Compound  Symmetry  System  Method  Remark  Result
hafnium(IV) carbide  Fm3̄m  bound B–vacancy pair, with the vacancy on the C site,, B at a site neighboring 6 Hf  DFT (r2SCAN)  -  B Bader charge -1.74 e; Bader atomic volume of boron 14.3 Å³
Ta2N  P-31m  B trapped at a vacancy of Ta, B next to 5 Ta and 2 N  DFT (r2SCAN)  -  B Bader charge -1.22 e; Bader atomic volume of boron 12.0 Å³
monoclinic HfO₂(1̄11) fluorinated to 18.3 F atoms/nm²  -  B atom (bonded to 3 F, and to F of the surface) of intact adsorbed BF3, θ = 0.76 nm⁻²  r2SCAN on r2SCAN+rVV10 geometries  the surface is metastable, as it has a lower form; a bond of the surface opens  ground-state Bader charge of B 2.47 e; Bader charge on core-ionised B, counting the hole's positive charge 2.42 e; adsorbate's uptake of Bader electrons in response to core ionisation (overstates the charge transfer) 0.31
zinc-blende boron nitride  -  Be–vacancy defect pair (BeB–VN), charge +2, atom: B with 3 N at 1.46 to 1.47 Å, 1.9 Å from the defect  DFT (r2SCAN)  -  ground-state Bader charge of B 2.18 e; Bader charge difference Δq of B (defective minus pristine crystal) -0.01 e